MgPd2Ag6 (C2/m) by SOGGA (remark: doubtful: it includes the strain energy of another functional's geometry) => formation energy -0.1 eV/atom
Pt4Pd5Ge4 (#87) by r2SCAN+SOC (remark: doubtful: it includes the strain energy of another functional's geometry) => formation energy -0.4 eV/atom
Hf3SnSe8 (#10) by rVV10 => formation energy -1.0 eV/atom
CaInClBr2 (Cmcm) by GGA-PBEsol => formation energy -1.7 eV/atom